Computed values

Q: What does r2SCAN give for a neutral V_Au center in Ca3Mg2Au3 intermetallic [P63/mcm, No. 193] (supercell of 32 atoms)?
A: The average outward displacement of the defect's nearest neighbors is 0.029 angstrom and the largest host-atom relaxation distance is 0.304 angstrom.

Task: estimate the r2SCAN result for a neutral V_P center in hafnium cobalt phosphide (HfCoP) [Pnma, No. 62] (supercell of 24 atoms).
Answer: average outward displacement of the defect's nearest neighbors -0.033 angstrom and largest host-atom relaxation distance 0.157 angstrom

Q: What does PBEsol give for a neutral Ga_Fe center in UFeGa5 intermetallic [P4/mmm, No. 123] (supercell of 28 atoms)?
A: The average outward displacement of the defect's nearest neighbors is 0.118 angstrom and the largest host-atom relaxation distance is 0.118 angstrom.

Task: estimate the r2SCAN result for a neutral In_Ag center in YScAgIn intermetallic [F-43m, No. 216] (supercell of 32 atoms).
Answer: average outward displacement of the defect's nearest neighbors 0.040 angstrom and largest host-atom relaxation distance 0.043 angstrom